Calculated properties

Crystal, Space group, System, Method, Result
In3AsS3, Cm, -, r²SCAN+rVV10, net spin moment 0.0 μ_B/atom
Mg₆Pd₃Sn, #65, -, DFT-r2SCAN, modulus of elasticity in shear 29 GPa; Young's modulus of elasticity 77 GPa
AgSbS2, R-3, -, r²SCAN+rVV10, net spin moment 0.0 μ_B/atom
W₈Se₉S₁₆, #147, -, r²SCAN+rVV10, modulus of elasticity in shear 27 GPa; Young's modulus of elasticity 67 GPa
Ge2Te3, P1, -, "AMSET without the carriers' screening of phonons (r²SCAN's bands fitted to HSE06's, with spin-orbit coupling)", "AMSET electron drift mobility at T = 600 K 10 cm2/V·s; AMSET-calculated power factor (PF) at 600 K, maximised over electron concentration 6.8 μW/(cm K²); n-type Seebeck coefficient S (10¹⁹ cm⁻³, 600 K, AMSET) -442 μV/K; ZT at optimal n-type doping (T = 600 K, assumed κL) 0.36; AMSET-calculated n-type mobility at 600 K along the axis with the second-highest mobility 8 cm2/V·s; Fröhlich scattering rate for electrons in the pristine material at 600 K 114.7 per ps"
ZnGeAs₂ (zinc germanium arsenide), #115, (001)-oriented surface, r²SCAN+rVV10, valence band maximum below the vacuum level 4.5 eV
TlSbO2, I-4, -, DFT-r2SCAN, calculated E_gap 1.5 eV
ZrW₃O₈, #156, -, r²SCAN+U, V/N 12 Å3/atom
Lu₂O₂(SO₄) (lutetium oxysulfate), #15, -, "r²SCAN, harmonic", "min. optical phonon freq. at Γ (DFT-r2SCAN, neg. if imag.) 72 cm^-1; maximum Γ-point phonon frequency ω_max (r²SCAN, no non-analytic term correction) 1187 cm^-1; lowest wavenumber of the cell-doubling phonons calculated with r2SCAN (negative if imaginary) 44 cm^-1; wavenumber of the largest imaginary mode at the r²SCAN level (written as negative, 0 if absent) 0 cm^-1; highest frequency in the r²SCAN phonon dispersion 1251 cm^-1; mean phonon wavenumber at the r²SCAN level 441 cm^-1"
Li₅Al₄ (011̄2) surface, #164, -, DFT-r2SCAN, surface energy per unit area 0.9 J/m2
BiRuTe (001) surface, #14, -, r²SCAN+rVV10, surface energy per unit area 1.1 J/m2
RaPbF6, R-3, (11-20) surface, DFT-r2SCAN, valence band maximum below the vacuum level 9.6 eV